crystal & space group & method & remark & mean electron effective mass [electron masses] \\
\hline
HgSbO2F & P21/m, no. 11 & rVV10 & - & 1.12 \\
YAlIn2F8 & P-1 & LDA & - & 0.52 \\
Rb4RhO4 & C2/m, no. 12 & r²SCAN+rVV10 & doubtful & 3.62 \\
In3Ga2Al2Sb7 & I-4m2 & r²SCAN & - & 0.04 \\
Ba4Te3O & Pm-3m, no. 221 & HSE & - & 0.38 \\
Rb2MnCl4Br2 & I4/mmm & rSCAN & - & 0.84 \\
ordered LaTlS0.5Se1.5 & P3m1, no. 156 & r²SCAN & - & 0.81 \\
HfGeN2O & I4mm, no. 107 & r²SCAN & - & 0.20 \\
CsAsS2 & R-3m, no. 166 & GGA-PBEsol & - & 0.21 \\
ordered Ba0.6Sr0.2Ca0.2O & Cm, no. 8 & r²SCAN & doubtful & 0.58 \\
NaAg2TiF7 & Cm, no. 8 & GGA-PBEsol & - & 0.83 \\
Cd2Mg2STe2Se & Amm2 & GGA-PBEsol & - & 0.14 \\
Rb2InBiBr6 & R3, no. 146 & r²SCAN & - & 0.43 \\
ordered In0.5Ga0.5S & Ima2, no. 46 & GGA-PBEsol & - & 0.23 \\
YLiSTe & R-3m, no. 166 & BEEF-vdW & - & 1.26 \\
SnHfSi2O8 & Cmmm, no. 65 & LMBJ & - & 0.46 \\
Bi2S2Se & Immm, no. 71 & optB88-vdW & doubtful & 0.15 \\
ordered Ga0.8Al0.2Sb0.8As0.2 & I-4m2, no. 119 & LDA & doubtful: the gap is so narrow that the bands may be inverted & 0.02 \\
SrGeTe2 & R-3m & TASK & - & 0.28 \\
ordered Sc2Se2.5S0.5 & Pm, no. 6 & r²SCAN & doubtful & 0.86 \\
Ba3Cu2Cd2As4 & P-3m1, no. 164 & HSE & doubtful & 0.11 \\
Hf3PtS7Te & R3m, no. 160 & r²SCAN & - & 0.50 \\
BeCd2Hg2Te5 & P1 & HSE & - & 0.09 \\
CdPb2HgSTe3 & Pm & GGA-PBEsol & - & 0.42 \\